Computed values

We ran LAK on r²SCAN geometries on an O atom (bonded to 1 In, 1 Ga and 2 Zn; 3.78 Å from the defect) at an O vacancy (charge +2; the missing O was bonded to 1 In and 2 Ga; nearest metals Ga at 2.0 Å, In at 2.1 Å, In at 2.8 Å, Ga at 3.0 Å and Ga at 3.1 Å) in melt-quenched amorphous InGaZnO<sub>4</sub> (quench rate 270 K/ps) (remark: such values missed their lab check; a learned potential made the glass) and found that its ¹⁷O quadrupolar coupling constant C_Q is -1.07 MHz. We ran r²SCAN on an O atom (bonded to 3 In and 1 Zn; 3.77 Å from the defect) at an O vacancy (charge +2; the missing O was bonded to 1 In and 2 Zn; nearest metals Zn at 2.0 Å, Zn at 2.1 Å, In at 2.3 Å, Zn at 3.2 Å and In at 3.6 Å) in amorphous In-Zn oxide (In:Zn = 5:1) (remark: such values missed their lab check; a learned potential made the glass) and found that its ¹⁷O quadrupolar coupling constant C_Q is -1.01 MHz and its electric-field-gradient (EFG) asymmetry η is 0.29. When an O atom (bonded to 3 Ga; 3.97 Å from the defect) at interstitial H (charge +1; as a hydroxyl; nearest metals Ga at 2.4 Å, Ga at 2.5 Å, Ga at 2.7 Å, Ga at 3.1 Å and Ga at 3.4 Å) in Ga-Zn-O in the amorphous phase (Ga:Zn at. ratio 5:1) is calculated with LAK on r²SCAN geometries (remark: such values missed their lab check; a learned potential made the glass; includes a lasting rearrangement of the glass), the ¹⁷O quadrupolar coupling constant C_Q is 4.33 MHz. We ran r²SCAN on an O atom (bonded to 2 In and 1 Zn; 2.95 Å from the defect) at an O vacancy (charge +2; the missing O was bonded to 1 In and 3 Zn; nearest metals Zn at 2.2 Å, In at 2.2 Å, Zn at 2.3 Å, Zn at 2.3 Å and In at 2.8 Å) in a-InGaZnO (In:Ga:Zn = 5:1:3) (remark: such values missed their lab check; a learned potential made the glass) and found that its ¹⁷O quadrupolar coupling constant C_Q is 4.48 MHz and its electric-field-gradient (EFG) asymmetry η is 0.21. We ran HSE06 on r²SCAN geometries on an O atom (bonded to 3 In at 2.03 to 2.22 Å) in amorphous In-Ga-Zn oxide (In:Ga:Zn = 5:1:6) (defect-free, quenched sample 5) (remark: such values missed their lab check; a learned potential made the glass) and found that its ¹⁷O quadrupolar coupling constant C_Q is 4.84 MHz. When an O atom (bonded to 1 In, 1 Ga and 1 Zn; 3.75 Å from the defect) at interstitial H (charge -1; as a hydroxyl; nearest metals Zn at 2.5 Å, Zn at 2.6 Å, In at 2.7 Å, In at 2.8 Å and In at 3.1 Å) in amorphous In-Ga-Zn oxide (In:Ga:Zn = 1:3:6) is calculated with r²SCAN (remark: such values missed their lab check; a learned potential made the glass; metals trap two of the electrons, and in HSE06 such forms are almost never as stable as charge +1), the ¹⁷O quadrupolar coupling constant C_Q is 5.04 MHz and the electric-field-gradient (EFG) asymmetry η is 0.59. We ran r²SCAN on an O atom (bonded to 3 Ga; 3.87 Å from the defect) at interstitial H (charge +1; as a hydroxyl; nearest metals Ga at 2.5 Å, Ga at 2.6 Å, In at 2.7 Å, Ga at 3.2 Å and Ga at 3.4 Å) in In-Ga-O in the amorphous phase (In:Ga at. ratio 1:5) (remark: such values missed their lab check; a learned potential made the glass; includes a lasting rearrangement of the glass) and found that its ¹⁷O quadrupolar coupling constant C_Q is 6.41 MHz and its electric-field-gradient (EFG) asymmetry η is 0.12. We ran r²SCAN on an O atom (bonded to 3 In; to 4 In without the defect; 2.86 Å from the defect) at an O vacancy holding two H (charge 0; as two H on metals; the missing O was bonded to 4 In; nearest metals In at 2.1 Å, In at 2.2 Å, In at 2.4 Å, In at 2.9 Å and In at 3.9 Å) in amorphous In2O3 (remark: such values missed their lab check; a learned potential made the glass) and found that its ¹⁷O quadrupolar coupling constant C_Q is -2.34 MHz and its electric-field-gradient (EFG) asymmetry η is 0.69. When an O atom (bonded to 1 In and 3 Zn; 2.57 Å from the defect) at interstitial H (charge +1; as a hydroxyl; nearest metals Zn at 2.4 Å, Zn at 2.6 Å, In at 2.7 Å, In at 2.9 Å and In at 2.9 Å) in In-Zn-O in the amorphous phase (In:Zn at. ratio 2:1) is calculated with r²SCAN (remark: such values missed their lab check; a learned potential made the glass), the ¹⁷O quadrupolar coupling constant C_Q is -2.98 MHz and the electric-field-gradient (EFG) asymmetry η is 0.69. We ran HSE06 on r²SCAN geometries on an O atom (bonded to 3 Ga; 3.66 Å from the defect) at interstitial H (charge +1; as a hydroxyl; nearest metals Ga at 2.4 Å, Zn at 2.5 Å, Ga at 3.1 Å, Ga at 3.2 Å and Ga at 3.3 Å) in a-InGaZnO (In:Ga:Zn = 1:4:1) (remark: such values missed their lab check; a learned potential made the glass; includes a lasting rearrangement of the glass) and found that its ¹⁷O quadrupolar coupling constant C_Q is 5.78 MHz. When an O atom (bonded to 2 Ga and 2 Zn; 2.92 Å from the defect) at interstitial H (charge +1; as a hydroxyl; nearest metals Zn at 2.3 Å, Ga at 2.6 Å, Ga at 2.6 Å, Zn at 2.6 Å and Zn at 2.7 Å) in Ga-Zn-O in the amorphous phase (Ga:Zn at. ratio 1:1) is calculated with HSE06 on r²SCAN geometries (remark: such values missed their lab check; a learned potential made the glass), the ¹⁷O quadrupolar coupling constant C_Q is 3.38 MHz. When an O atom (neighbours In at 2.11 Å (which has 5 O), In at 2.14 Å (5 O), In at 2.25 Å (5 O), In at 2.55 Å (5 O); 2.35 Å from the defect) at an O vacancy (charge +2; the missing O was bonded to 3 In; nearest metals In at 2.2 Å, In at 2.3 Å, In at 2.4 Å, Ga at 3.6 Å and Ga at 3.8 Å) in In-Ga-O in the amorphous phase (In:Ga at. ratio 3:1) is calculated with LAK on r²SCAN geometries (remark: such values missed their lab check; a learned potential made the glass; includes a lasting rearrangement of the glass), the ¹⁷O quadrupolar coupling constant C_Q is 3.96 MHz and the electric-field-gradient (EFG) asymmetry η is 0.63. When an O atom (bonded to 2 In and 2 Ga; 2.84 Å from the defect) at an O vacancy (charge 0; the missing O was bonded to 1 In and 2 Ga; nearest metals In at 1.5 Å, Ga at 1.8 Å, Ga at 2.5 Å, Ga at 3.0 Å and Ga at 3.6 Å) in In-Ga-O in the amorphous phase (In:Ga at. ratio 1:1) is calculated with HSE06 on r²SCAN geometries (remark: such values missed their lab check; a learned potential made the glass), the ¹⁷O quadrupolar coupling constant C_Q is 2.82 MHz. When an O atom (bonded to 2 In, 1 Ga and 1 Zn; 2.98 Å from the defect) at interstitial H (charge -1; as H on metal; nearest metals Zn at 1.7 Å, Zn at 1.8 Å, In at 3.0 Å, Ga at 3.0 Å and In at 3.2 Å) in a-InGaZnO (In:Ga:Zn = 2:1:2) is calculated with HSE06 on r²SCAN geometries (remark: such values missed their lab check; a learned potential made the glass; usually not the lowest form at this charge), the ¹⁷O quadrupolar coupling constant C_Q is 2.86 MHz. When an O atom (bonded to 1 Ga and 3 Zn; 2.80 Å from the defect) at an O vacancy holding one H (charge -1; as H on metal; the missing O was bonded to 2 Ga and 1 Zn; nearest metals Ga at 1.6 Å, Zn at 2.0 Å, Ga at 2.9 Å, Zn at 3.0 Å and Zn at 3.3 Å) in Ga-Zn-O in the amorphous phase (Ga:Zn at. ratio 1:5) is calculated with LAK on r²SCAN geometries (remark: such values missed their lab check; a learned potential made the glass; metals trap two of the electrons, and in HSE06 such forms are almost never as stable as charge +1; the sign means little, as η is near 1), the ¹⁷O quadrupolar coupling constant C_Q is -2.33 MHz. We ran r²SCAN on an O atom (bonded to 3 In; 3.10 Å from the defect) at an O vacancy holding one H (charge -1; as H on metal; the missing O was bonded to 1 In and 3 Zn; nearest metals Zn at 2.2 Å, Zn at 2.2 Å, Zn at 2.2 Å, In at 2.3 Å and Zn at 2.7 Å) in In-Zn-O in the amorphous phase (In:Zn at. ratio 1:1) (remark: such values missed their lab check; a learned potential made the glass; it may ionize in a larger cell; metals trap two of the electrons, and in HSE06 such forms are almost never as stable as charge +1) and found that its ¹⁷O quadrupolar coupling constant C_Q is 2.37 MHz and its electric-field-gradient (EFG) asymmetry η is 0.06. When an O atom (bonded to 3 In and 1 Ga; 2.74 Å from the defect) at an O vacancy (charge 0; the missing O was bonded to 2 In and 1 Ga; nearest metals In at 1.7 Å, In at 1.9 Å, Ga at 2.6 Å, Ga at 3.1 Å and Ga at 3.4 Å) in a-InGaZnO (In:Ga:Zn = 3:2:1) is calculated with r²SCAN (remark: such values missed their lab check; a learned potential made the glass), the ¹⁷O quadrupolar coupling constant C_Q is -1.36 MHz and the electric-field-gradient (EFG) asymmetry η is 0.28. When an O atom (bonded to 3 In; to 4 In without the defect; 3.09 Å from the defect) at an O vacancy holding two H (charge 0; as two H on metals; the missing O was bonded to 1 In, 2 Ga and 1 Zn; nearest metals Ga at 1.7 Å, Zn at 1.8 Å, In at 2.2 Å, Ga at 3.1 Å and In at 3.7 Å) in amorphous In-Ga-Zn oxide (In:Ga:Zn = 2:1:1) is calculated with HSE06 on r²SCAN geometries (remark: such values missed their lab check; a learned potential made the glass), the ¹⁷O quadrupolar coupling constant C_Q is 3.86 MHz. When an O atom (bonded to 5 Zn; 2.80 Å from the defect) at an O vacancy with one H 2.9 Å away (charge -1; as H on metal; the missing O was bonded to 4 Zn; the metals nearest to the vacant site are Zn at 1.5 Å, Zn at 1.6 Å, Zn at 1.8 Å, Zn at 2.3 Å and Zn at 3.2 Å) in In-Zn-O in the amorphous phase (In:Zn at. ratio 1:2) is calculated with r²SCAN (remark: such values missed their lab check; a learned potential made the glass; it may ionize in a larger cell; metals trap two of the electrons, and in HSE06 such forms are almost never as stable as charge +1), the ¹⁷O quadrupolar coupling constant C_Q is -1.77 MHz and the electric-field-gradient (EFG) asymmetry η is 0.58. When an O atom (bonded to 4 Zn; 2.53 Å from the defect) at interstitial H (charge +1; as a hydroxyl; nearest metals Zn at 2.4 Å, Zn at 2.4 Å, Zn at 2.4 Å, Ga at 2.6 Å and Zn at 2.8 Å) in amorphous Ga-Zn oxide (Ga:Zn = 1:2) is calculated with HSE06 on r²SCAN geometries (remark: such values missed their lab check; a learned potential made the glass; includes a lasting rearrangement of the glass), the ¹⁷O quadrupolar coupling constant C_Q is -1.35 MHz. When an O atom (bonded to 1 In, 1 Ga and 2 Zn; 3.02 Å from the defect) at an O vacancy holding one H (charge +1; as H on metal; the missing O was bonded to 2 In, 1 Ga and 1 Zn; nearest metals Ga at 1.6 Å, Zn at 2.1 Å, In at 2.4 Å, In at 2.5 Å and Ga at 3.2 Å) in a-InGaZnO (In:Ga:Zn = 4:1:1) is calculated with r²SCAN (remark: such values missed their lab check; a learned potential made the glass), the ¹⁷O quadrupolar coupling constant C_Q is 3.26 MHz and the electric-field-gradient (EFG) asymmetry η is 0.74. When an O atom (bonded to 3 In; 2.80 Å from the defect) at interstitial H (charge -1; as a hydroxyl; nearest metals Zn at 2.3 Å, Zn at 2.4 Å, In at 2.6 Å, Ga at 2.6 Å and Ga at 2.7 Å) in a-InGaZnO (In:Ga:Zn = 2:3:1) is calculated with r²SCAN (remark: such values missed their lab check; a learned potential made the glass; metals trap two of the electrons, and in HSE06 such forms are almost never as stable as charge +1; includes a lasting rearrangement of the glass), the ¹⁷O quadrupolar coupling constant C_Q is 4.86 MHz and the electric-field-gradient (EFG) asymmetry η is 0.17. When an O atom (bonded to 3 Ga; 3.09 Å from the defect) at interstitial H (charge +1; as a hydroxyl; nearest metals Ga at 2.3 Å, Ga at 2.7 Å, In at 2.7 Å, Ga at 2.8 Å and Ga at 2.9 Å) in In-Ga-O in the amorphous phase (In:Ga at. ratio 1:2) is calculated with HSE06 on r²SCAN geometries (remark: such values missed their lab check; a learned potential made the glass; includes a lasting rearrangement of the glass), the ¹⁷O quadrupolar coupling constant C_Q is 5.98 MHz. We ran LAK on r²SCAN geometries on an O atom (bonded to 1 In, 1 Ga and 2 Zn; 3.32 Å from the defect) at interstitial H (charge +1; as a hydroxyl; nearest metals In at 2.6 Å, Zn at 2.7 Å, In at 2.8 Å, Zn at 2.9 Å and In at 3.0 Å) in a-InGaZnO (In:Ga:Zn = 1:2:1) (remark: such values missed their lab check; a learned potential made the glass; the sign means little, as η is near 1) and found that its ¹⁷O quadrupolar coupling constant C_Q is -3.21 MHz.